First-principles data

PBEsol ΔSCF on r²SCAN+rVV10 geometries predicts that a C atom (bonded to N and 2 C; C-N 1.35 Å, C-C 1.40 to 1.41 Å) of intact adsorbed benzotriazole on surface-hydroxylated m-ZrO2(-111) (4.5 OH_br/nm²) (coverage 0.75 per nm²) (remark: not checked against measurements; at best metastable, as a reacted form is lower; a bond of the surface opens) has a core-level C 1s binding-energy shift (relative to C bonded to N and 2 C in gaseous benzotriazole, 1.36, 1.39 and 1.41 Å from its heavy neighbours) of -0.89 eV.
r²SCAN ΔSCF on r²SCAN+rVV10 geometries predicts that a C atom (in CH3; bonded to 3 H, and to 3 Cu of the surface; one of 2 alike) of the adsorbed product of the step AlMe* → Al* + Me* (earlier: AlMe3 monomer dissociates at its bond to Me, then the fragment gives Me to the face) on clean Cu(111) (coverage 1.14 per nm²) (remark: not checked against measurements; the product may have lower forms) has a vacuum-referenced C 1s BE shift (adsorbate-free substrate's work function added) from the vapor-phase AlMe3 value for C with bonds to 3 H and Al of -0.98 eV, an initial-state part of the C 1s shift (relative to C bonded to 3 H and Al in gaseous AlMe3, after adding the adsorbate-free surface's work function) of 2.26 eV and a final-state (screening) part of the C 1s shift (relative to C bonded to 3 H and Al in gaseous AlMe3, after adding the adsorbate-free surface's work function) of -3.24 eV.
RPBE ΔSCF on r²SCAN+rVV10 geometries gives a C atom (bonded to 3 H and C; one of 2 alike) of intact adsorbed iPrOH on Ru(0001)-(2×2) with 0.25 ML of O in hcp sites (coverage 0.99 per nm²) (remark: not checked against measurements; the hole is probably overscreened in this small cell) a core-level C 1s binding-energy shift (relative to C bonded to 3 H and C in gaseous iPrOH, a mean over 2 such atoms, after adding the adsorbate-free surface's work function) of -0.34 eV.
HSE06 ΔSCF on r²SCAN+rVV10 geometries gives a C atom (in C5H16NSi, which has no bond to the surface; bonded to 3 H and Si; C-Si 1.86 Å) of reacted SiMe3(NMe2) (turned into C5H16NSi (with H from the slab, with no bond to the surface)) on low quartz SiO2(10-10) with 7.6 vicinal hydroxyls per nm² (coverage 0.76 per nm²) (remark: not checked against measurements; other products may be lower) a C 1s core-level shift relative to C bonded to 3 H and one Si in gas-phase SiMe3(NMe2) of 1.36 eV.
HSE06 ΔSCF on r²SCAN+rVV10 geometries predicts that a C atom (in C6H17HfN2; bonded to 3 H and N; one of 2 alike) of the adsorbed product of the step O-Hf(NEtMe)3* → O-HfH(NEtMe)2* + MeN=CHMe (earlier: Hf(NEtMe)4 binds at O-H and loses NEtMe as HNEtMe) on OH-terminated m-HfO2(-111) (terminal OH: 2.3 nm⁻², bridging OH: 2.3 nm⁻²) (coverage 0.76 per nm²) (remark: not checked against measurements; the product may have lower forms) has a core-level C 1s binding-energy shift relative to C bonded to 3 H and N in gaseous Hf(NEtMe)4, a mean over 4 such atoms of -0.23 eV.
HSE06 ΔSCF on r²SCAN+rVV10 geometries gives a C atom (bonded to 2 H, N and C; C-N 1.46 Å, C-C 1.53 Å; one of 3 alike) of intact adsorbed Zr(NEtMe)4 on β-Si3N4 (0001) surface without adsorbates (coverage 0.67 per nm²) (remark: not checked against measurements; the surface is metastable, as it has a lower form; partly dissociated, with a bond stretched by over 18%) a ΔBE C 1s vs. C bonded to 2 H, N and C in Zr(NEtMe)4(g) of 0.56 eV.
r²SCAN ΔSCF on r²SCAN+rVV10 geometries predicts that a C atom (in a molecule with no bond to the surface; bonded to 3 H and N; one of 4 alike) of intact adsorbed SiMe2(NMe2)2 on hydroxyl-terminated α-Al2O3(0001) at a bridging OH coverage of 15.3 nm⁻² (coverage 0.73 per nm²) (remark: not checked against measurements) has a C 1s XPS chemical shift vs. C bonded to 3 H and one N in gas-phase BDMADMS of -0.78 eV, a C 1s core-electron binding-energy shift excluding final-state effects, relative to C coordinated by 3 H and N in gas-phase SiMe₂(NMe₂)₂ of 0.13 eV and a final-state contribution to the C 1s binding-energy shift relative to C bonded to 3 H and N in gas-phase SiMe2(NMe2)2 of -0.91 eV.
PBEsol ΔSCF on r²SCAN+rVV10 geometries gives a C atom (in C2H5Zn; bonded to 3 H and C) of the adsorbed product of the step ZnEt2 → ZnEt* + Et* on W(110) with half a monolayer of O adsorbed at three-fold hollows in a (2×1) pattern (coverage 0.88 per nm²) (remark: not checked against measurements; the product may have lower forms) a ΔBE (C 1s, adsorbate-free surface WF added) vs. C bonded to 3 H and C in DEZn gas of -0.96 eV.
PBEsol ΔSCF on HSE06 geometries gives a C atom (bonded to 4 Si at 1.91 to 1.94 Å; 3.1 Å from the defect's centre; 0.5 Å into the 4H-SiC from the interface at the C face (000-1) of 4H-SiC) at a C dangling bond (backed by three Si) with N in place of the C (charge 0; 0.9 Å into the 4H-SiC from the interface at the C face (000-1) of 4H-SiC) in a stack of SiO2/4H-SiC structure with polar interfaces (remark: atoms' shifts narrowly missed their lab check; one small model of the interface) a ΔEB(C 1s) relative to the mean EB inside the 4H-SiC without the defect of 0.65 eV, a C 1s core-level shift in the initial-state approximation, relative to the average for atoms inside the 4H-SiC in the absence of the defect of 0.57 eV and a final-state contribution to the C 1s core-level shift relative to the mean line inside defect-free 4H-SiC of 0.08 eV.
PBEsol ΔSCF on r²SCAN+rVV10 geometries predicts that a C atom (bonded to O and Cr, and to 3 Mo of the surface; one of 3 alike) of intact adsorbed Cr(CO)6 on clean Mo(110) (coverage 0.89 per nm²) (remark: not checked against measurements) has a C 1s CLS with the bare substrate's work function added, vs. gaseous Cr(CO)6 (C site bonded to O and Cr) of -3.96 eV.